Within HSE06 hybrid DFT, the Fe(Ga)-As(N) complex in hexagonal GaN (charge +2, spin 5/2, about Cs symmetry, nucleus: Ga with 4 N at 1.93 to 1.96 Å, 3.29 Å from the atom with the most spin, mean of 2 alike) (remark: a state with opposed spins is lower; not HSE06's ground state; the isotropic part lacks core polarization) is found to have a principal ⁶⁹Ga hyperfine value (smallest in size) of 4.63 MHz, a principal ⁶⁹Ga hyperfine value (middle in size) of 5.16 MHz and a principal ⁶⁹Ga hyperfine value (largest in size) of 8.43 MHz.
Within HSE06 hybrid DFT, the Ge(Ga)-Fe(Ga) complex in β-Ga2O3 (charge +1, spin 5/2, on the Ga site with 4 O at a mean 1.84 Å and the Ga site with 6 O at a mean 2.00 Å, about C1 symmetry, nucleus: Ga with 4 O at 1.83 to 1.86 Å, 3.28 Å from the atom with the most spin) (remark: the isotropic part lacks core polarization) is found to have a principal ⁶⁹Ga hyperfine value (smallest in size) of 4.03 MHz, a principal ⁶⁹Ga hyperfine value (middle in size) of 4.65 MHz and a principal ⁶⁹Ga hyperfine value (largest in size) of 6.76 MHz.
Os on Ga's site in zinc-blende GaP (F-43m) (charge 0, spin 1/2, about C3v symmetry, nucleus: Ga with 4 P at 2.36 Å, 7.78 Å from the atom with the most spin, mean of 3 alike) was studied in HSE06 hybrid DFT (remark: the isotropic part lacks core polarization), where its principal ⁶⁹Ga hyperfine value (smallest in size) equals 19.3 MHz, its principal ⁶⁹Ga hyperfine value (middle in size) equals 19.7 MHz and its principal ⁶⁹Ga hyperfine value (largest in size) equals 22.3 MHz.
Within HSE06 hybrid DFT, the V(Al)-Ga(Al) complex in corundum (Al2O3) (charge -2, spin 1/2, about C1 symmetry, nucleus: Ga with 6 O at 1.81 to 2.19 Å, part of the defect, 4.13 Å from the atom with the most spin) (remark: the isotropic part lacks core polarization) is found to have a principal ⁶⁹Ga hyperfine value (smallest in size) of -1.72 MHz, a principal ⁶⁹Ga hyperfine value (middle in size) of -2.55 MHz and a principal ⁶⁹Ga hyperfine value (largest in size) of -2.71 MHz.